First-principles data

With r²SCAN+rVV10, we obtain for a surface Si atom (bonded to 4 Ni and Si, and to Co of the adsorbate; 0.1 Å above the adsorbate-free surface's top heavy atom; one of 2 alike) beside intact adsorbed CoCp2 on bare NiSi(010), in the setting Pnma, whose b is the shortest axis (coverage 0.89 per nm²) (remark: the thin slab distorts; the surface is metastable, as it has a lower form; partly dissociated, with a bond stretched by over 18%; a bond of the surface opens) a smallest bonded Si–Ni distance of 2.25 Å, a distance from Si to its farthest bonded Ni neighbor of 2.45 Å, a Si–Si bond length of 2.52 Å and a length of the Si-Co bond to the adsorbed species of 2.29 Å.